* gas-phase reaction Ca(acac)2 → Ca(acac) + acac, acac: acetylacetonato: r2SCAN-D4//PBE0-D3(BJ) (remark: not checked against measurements) bond dissociation enthalpy (BDE) at 298 K 506.6 kJ mol⁻¹
* the gas-phase reaction BH2(OMe) → BH(OMe) + H: ωB97M(2)//PBE0-D3(BJ) (remark: not checked against measurements) bond dissociation enthalpy (BDE) at 298 K 437.0 kJ mol⁻¹
* gas-phase reaction Ag(hfac) → Ag + hfac, hfac: hexafluoroacetylacetonato: PBE0-D3(BJ) (remark: not checked against measurements) bond dissociation enthalpy (BDE) at 298 K 270.4 kJ mol⁻¹, molar reaction entropy Δ_rS_m at 298 K and 1 bar 144 J/(mol K)
* gas-phase reaction Zr(iPr)(NMe2)3 → Zr(NMe2)3 + iPr: ωB97M-V//PBE0-D3(BJ) (remark: not checked against measurements) bond dissociation enthalpy (BDE) at 298 K 271.1 kJ mol⁻¹, ΔG (298 K, 1 bar) 215 kJ mol⁻¹, ΔG (500 K, 1 bar) 176 kJ mol⁻¹, ΔG (700 K, 1 bar) 138 kJ mol⁻¹
* gas-phase reaction GeMe2(NH2)2 → GeMe(NH2)2 + Me: r2SCAN-D4//PBE0-D3(BJ) bond dissociation enthalpy (BDE) at 298 K 294.5 kJ mol⁻¹
* gas-phase reaction AlCl2(NC4H8) → AlCl2 + NC4H8, NC4H8: pyrrolidino: r2SCAN-D4//PBE0-D3(BJ) (remark: not checked against measurements) bond dissociation enthalpy (BDE) at 298 K 352.1 kJ mol⁻¹
* gas-phase reaction ZnMe(SiMe3) → ZnMe + SiMe3: r2SCAN-D4//PBE0-D3(BJ) bond dissociation enthalpy (BDE) at 298 K 262.1 kJ mol⁻¹
* gas-phase reaction GaBr3(AsH3) → GaBr3 + AsH3: ωB97M-V//PBE0-D3(BJ) (remark: this method missed its lab check) bond dissociation enthalpy (BDE) at 298 K 44.6 kJ mol⁻¹, ΔG (298 K, 1 bar) 3 kJ mol⁻¹, ΔG (500 K, 1 bar) -27 kJ mol⁻¹, ΔG (700 K, 1 bar) -57 kJ mol⁻¹
* gas-phase reaction Pd(iPr-fmd)2 → Pd(iPr-fmd) + iPr-fmd, iPr-fmd: N,N'-diisopropylformamidinato: r2SCAN-D4//PBE0-D3(BJ) (remark: not checked against measurements) bond dissociation enthalpy (BDE) at 298 K 332.6 kJ mol⁻¹
* gas-phase reaction AlMe2(OiPr) → AlMe(OiPr) + Me: ωB97M(2)//PBE0-D3(BJ) (remark: not checked against measurements) bond dissociation enthalpy (BDE) at 298 K 350.9 kJ mol⁻¹
* the gas-phase reaction SnH3(OiPr) → SnH3 + OiPr: ωB97M-V//PBE0-D3(BJ) (remark: not checked against measurements) bond dissociation enthalpy (BDE) at 298 K 323.9 kJ mol⁻¹, ΔG (298 K, 1 bar) 276 kJ mol⁻¹, ΔG (500 K, 1 bar) 242 kJ mol⁻¹, ΔG (700 K, 1 bar) 209 kJ mol⁻¹
* the gas-phase reaction Zn(Me-amd)2 → Zn(Me-amd) + Me-amd, Me-amd: N,N'-dimethylacetamidinato: r2SCAN-D4//PBE0-D3(BJ) (remark: not checked against measurements) bond dissociation enthalpy (BDE) at 298 K 336.8 kJ mol⁻¹
* gas-phase reaction GeHEt3 → GeHEt2 + Et: ωB97M-V//PBE0-D3(BJ) bond dissociation enthalpy (BDE) at 298 K 315.4 kJ mol⁻¹, ΔG (298 K, 1 bar) 255 kJ mol⁻¹, ΔG (500 K, 1 bar) 213 kJ mol⁻¹, ΔG (700 K, 1 bar) 171 kJ mol⁻¹
* the gas-phase reaction MnEt(CO)5 → Mn(CO)5 + Et: PBE0-D3(BJ) bond dissociation enthalpy (BDE) at 298 K 160.7 kJ mol⁻¹, molar reaction entropy Δ_rS_m at 298 K and 1 bar 190 J/(mol K)
* the gas-phase reaction Al(vinyl)3 → Al(vinyl)2 + vinyl: ωB97M-V//PBE0-D3(BJ) (remark: not checked against measurements) bond dissociation enthalpy (BDE) at 298 K 397.2 kJ mol⁻¹, ΔG (298 K, 1 bar) 344 kJ mol⁻¹, ΔG (500 K, 1 bar) 306 kJ mol⁻¹, ΔG (700 K, 1 bar) 269 kJ mol⁻¹
* the gas-phase reaction SnMe2Cl2 → SnMe2Cl + Cl: ωB97M(2)//PBE0-D3(BJ) bond dissociation enthalpy (BDE) at 298 K 397.6 kJ mol⁻¹
* gas-phase reaction GeCl3(NHEt) → GeCl3 + NHEt: PBE0-D3(BJ) (remark: not checked against measurements) bond dissociation enthalpy (BDE) at 298 K 310.0 kJ mol⁻¹, molar reaction entropy Δ_rS_m at 298 K and 1 bar 180 J/(mol K)
* gas-phase reaction IrCp(C4H6) → IrCp + butadiene, C4H6: butadiene: r2SCAN-D4//PBE0-D3(BJ) (remark: not checked against measurements) bond dissociation enthalpy (BDE) at 298 K 450.4 kJ mol⁻¹
* gas-phase reaction ScCp2(tBu) → ScCp2 + tBu: CCSD(T)//PBE0-D3(BJ) (remark: not checked against measurements) bond dissociation enthalpy (BDE) at 298 K 222.4 kJ mol⁻¹
* the gas-phase reaction SnCp2 → SnCp + Cp: ωB97M-V//PBE0-D3(BJ) (remark: not checked against measurements) bond dissociation enthalpy (BDE) at 298 K 268.3 kJ mol⁻¹, ΔG (298 K, 1 bar) 207 kJ mol⁻¹, ΔG (500 K, 1 bar) 165 kJ mol⁻¹, ΔG (700 K, 1 bar) 122 kJ mol⁻¹
* gas-phase reaction SiMe3(vinyl) → SiMe3 + vinyl: ωB97M-V//PBE0-D3(BJ) (remark: not checked against measurements) bond dissociation enthalpy (BDE) at 298 K 426.5 kJ mol⁻¹, ΔG (298 K, 1 bar) 374 kJ mol⁻¹, ΔG (500 K, 1 bar) 338 kJ mol⁻¹, ΔG (700 K, 1 bar) 302 kJ mol⁻¹
* gas-phase reaction ReF4 → ReF3 + F: PBE0-D3(BJ) bond dissociation enthalpy (BDE) at 298 K 456.9 kJ mol⁻¹, molar reaction entropy Δ_rS_m at 298 K and 1 bar 135 J/(mol K)
* gas-phase reaction AlH2(NHMe) → AlH2 + NHMe: r2SCAN-D4//PBE0-D3(BJ) (remark: not checked against measurements) bond dissociation enthalpy (BDE) at 298 K 398.1 kJ mol⁻¹
* gas-phase reaction YCl3(SMe2) → YCl3 + Me2S: ωB97M(2)//PBE0-D3(BJ) (remark: not checked against measurements) bond dissociation enthalpy (BDE) at 298 K 123.5 kJ mol⁻¹